Computed values

Li8SeS3O16 in P1
functional: DFT (PBEsol)
energy of mixing ΔE_mix (reference states: Li₂SO₄ and Li₂SeO₄, both in space group P21/c): 1.753 meV atom⁻¹